## La<sub>2</sub>Ir<sub>4</sub>Sn<sub>3</sub>Sb in P-4m2
r²SCAN results
absorption of a small sphere in water (400 to 700 nm): 18 μm²/μm³
absorption of a small sphere in water (700 to 1350 nm): 6.0 μm²/μm³

## GaHf4S8 in F-43m
r²SCAN results
states at the Fermi level: 0.41 per eV per atom

## Ba<sub>2</sub>AmRuO<sub>6</sub> in Fm-3m
r²SCAN results
sizes of spin moments (with spin-orbit coupling, Am): 4.59 μB
sizes of spin moments (with spin-orbit coupling, Ru): 1.26 μB
net spin moment (with spin-orbit coupling): 2.85 μB per formula unit

## Nb<sub>6</sub>Mo<sub>5</sub>Pt in Immm
r²SCAN results
colour CIELAB (L*): 83
colour CIELAB (a*): 2
colour CIELAB (b*): 6
colour CIELAB (C*): 6

## CuZnP2O7 in P-1
r2SCAN+U results
electrons per atom (filled shells, O 2p): 5.1
band centre from the valence band top (filled shells, O 2p): -3.20 eV

## yttrium nitrate in P2<sub>1</sub>/c
r2SCAN+rVV10 results
bulk modulus: 28 GPa

## KYCdCl<sub>6</sub> in P-31c
r2SCAN+rVV10 results
mean Bader basin volume (K): 21.7 Å³
mean Bader basin volume (Y): 13.9 Å³
mean Bader basin volume (Cd): 15.8 Å³
mean Bader basin volume (Cl): 34.8 Å³

## Ca<sub>2</sub>Ir<sub>4</sub>GeAs<sub>3</sub> in P-4m2
r²SCAN results
states at the Fermi level per eV per atom of its element (Ca 3d): 0.23
states at the Fermi level per eV per atom of its element (Ir 5d): 0.32
states at the Fermi level per eV per atom of its element (Ge 4s): 0.031
states at the Fermi level per eV per atom of its element (Ge 4p): 0.33
states at the Fermi level per eV per atom of its element (As 4s): 0.025
states at the Fermi level per eV per atom of its element (As 4p): 0.21